{"compound": "Dy-Cu-Ga compound DyCu3Ga2", "space_group": "P6/mmm", "method": "LDA+U", "remark": "doubtful: the cells may be in different spin or electronic states, so their differences needn't come from the stated change", "density of states N(E) averaged over approximately E_F ± 0.2 eV [states/eV per atom]": 0.822, "DOS spin polarization near E_F [%]": -45.46, "max. atomic spin moment m_s [μ_B]": 4.242}
{"compound": "Cs-Rb-Cd-Bi compound CsRbCd2Bi2", "space_group": "P4mm", "system": "lattice parameters set to CsRbMg2Bi2 values", "method": "DFT (PBEsol)", "density of states N(E) averaged over approximately E_F ± 0.2 eV [states/eV per atom]": 0.121}
{"compound": "In2 P1 Sb1", "space_group": "R3m", "system": "at a pressure of 6 GPa", "method": "DFT (PBEsol)", "density of states N(E) averaged over approximately E_F ± 0.2 eV [states/eV per atom]": 0.038}
{"compound": "WAl3", "space_group": "Pmm2", "method": "DFT (PBEsol)", "density of states N(E) averaged over approximately E_F ± 0.2 eV [states/eV per atom]": 0.347, "mean carrier speed at the Fermi energy [10⁵ m/s]": 5.263, "direction-averaged ω_p [eV]": 4.510, "(ρλ)_avg over directions [10⁻¹⁶ Ω m²]": 14.89}
{"compound": "YRu2P2", "space_group": "I4/mmm", "method": "r2SCAN+SOC", "density of states N(E) averaged over approximately E_F ± 0.2 eV [states/eV per atom]": 0.359}
{"compound": "C1 Ge1 Si3 Sn5", "space_group": "Cm", "system": "-4.5% (001) biaxial strain", "method": "DFT (r2SCAN)", "density of states N(E) averaged over approximately E_F ± 0.2 eV [states/eV per atom]": 0.064, "energy difference ΔE with respect to the unstrained lattice [meV/atom]": 42.45, "average in-plane normal stress (+ tensile, − compressive) [GPa]": -6.312}
{"compound": "Nb-Ru-Rh-Ga compound NbRuRhGa", "space_group": "F-43m", "method": "HISS", "density of states N(E) averaged over approximately E_F ± 0.2 eV [states/eV per atom]": 0.856, "mean carrier speed at the Fermi energy [10⁵ m/s]": 2.750, "elastic stiffness coefficient c11 [GPa]": -56.57, "elastic stiffness coefficient c12 [GPa]": 410.9, "elastic stiffness coefficient c44 [GPa]": 108.9}
{"compound": "Nb2VMn", "space_group": "Fm-3m", "method": "SCAN", "density of states N(E) averaged over approximately E_F ± 0.2 eV [states/eV per atom]": 1.067, "mean carrier speed at the Fermi energy [10⁵ m/s]": 4.278}
{"compound": "zirconium tantalum tin telluride (ZrTaSnTe6)", "space_group": "P3m1", "method": "rVV10", "density of states N(E) averaged over approximately E_F ± 0.2 eV [states/eV per atom]": 0.630, "Hill shear modulus [GPa]": 13.37, "aggregate Young's modulus Y (VRH) [GPa]": 34.80, "elastic stiffness coefficient c11 [GPa]": 63.63, "elastic stiffness coefficient c12 [GPa]": 20.34, "elastic stiffness coefficient c13 [GPa]": 16.71}
{"compound": "Pd2CuAl3", "space_group": "P-3m1", "method": "DFT (LDA)", "density of states N(E) averaged over approximately E_F ± 0.2 eV [states/eV per atom]": 0.209}
{"compound": "GeCu3", "space_group": "P63/mmc", "method": "DFT (PBEsol)", "density of states N(E) averaged over approximately E_F ± 0.2 eV [states/eV per atom]": 0.279}
{"compound": "beta-Sn", "space_group": "I41/amd", "method": "TM", "density of states N(E) averaged over approximately E_F ± 0.2 eV [states/eV per atom]": 0.442, "mean carrier speed at the Fermi energy [10⁵ m/s]": 13.09}
{"compound": "Ta-Al compound Ta3Al5", "space_group": "Fmm2", "method": "DFT (r2SCAN)", "density of states N(E) averaged over approximately E_F ± 0.2 eV [states/eV per atom]": 0.562}
{"compound": "Heusler MnCo2Sb", "method": "TM", "density of states N(E) averaged over approximately E_F ± 0.2 eV [states/eV per atom]": 0.208, "mean carrier speed at the Fermi energy [10⁵ m/s]": 7.688, "DOS spin polarization near E_F [%]": 99.65, "max. atomic spin moment m_s [μ_B]": 3.469}
{"compound": "barium titanium arsenide (BaTiAs2)", "space_group": "P63/mmc", "system": "lattice parameters set to BaHfAs2 values", "method": "MS-PBEl", "density of states N(E) averaged over approximately E_F ± 0.2 eV [states/eV per atom]": 0.249}
{"compound": "Hf-Zr-Ga compound HfZr3Ga2", "space_group": "Fmm2", "method": "HSE12", "density of states N(E) averaged over approximately E_F ± 0.2 eV [states/eV per atom]": 0.705}
{"compound": "W-Cu compound W7Cu", "space_group": "C2/m", "system": "lattice parameters set to W7Ag values", "method": "r2SCAN+SOC", "density of states N(E) averaged over approximately E_F ± 0.2 eV [states/eV per atom]": 0.369}
{"compound": "PdAuAgIn", "space_group": "I-4m2", "method": "r2SCAN+rVV10", "density of states N(E) averaged over approximately E_F ± 0.2 eV [states/eV per atom]": 0.350, "mean carrier speed at the Fermi energy [10⁵ m/s]": 10.31}
{"compound": "ZrTi2Pd", "space_group": "P4/mmm", "method": "DFT (r2SCAN)", "density of states N(E) averaged over approximately E_F ± 0.2 eV [states/eV per atom]": 0.961, "mean carrier speed at the Fermi energy [10⁵ m/s]": 2.863, "direction-averaged ω_p [eV]": 3.842, "ab-plane unscreened plasma frequency [eV]": 4.185, "unscreened plasma frequency along c [eV]": 3.043, "(ρλ)_avg over directions [10⁻¹⁶ Ω m²]": 11.61}
{"compound": "Mg-Zr-Rh compound MgZr2Rh3", "space_group": "P4/mmm", "method": "optB88-vdW", "density of states N(E) averaged over approximately E_F ± 0.2 eV [states/eV per atom]": 0.620}
{"compound": "cesium zinc bismuth arsenide (CsZn4BiAs2)", "space_group": "P4/mmm", "system": "at a pressure of 1.5 GPa", "method": "DFT (r2SCAN)", "density of states N(E) averaged over approximately E_F ± 0.2 eV [states/eV per atom]": 0.076}
{"compound": "MgPd2Ga", "space_group": "P63/mmc", "method": "r2SCAN+D3(BJ)-ATM", "density of states N(E) averaged over approximately E_F ± 0.2 eV [states/eV per atom]": 0.401}
{"compound": "Cu-Al compound Cu3Al5", "space_group": "Amm2", "method": "AM05", "density of states N(E) averaged over approximately E_F ± 0.2 eV [states/eV per atom]": 0.334}
{"compound": "strontium aluminum silicide (SrAlSi2)", "space_group": "P-3m1", "method": "HISS", "remark": "doubtful", "density of states N(E) averaged over approximately E_F ± 0.2 eV [states/eV per atom]": 0.120}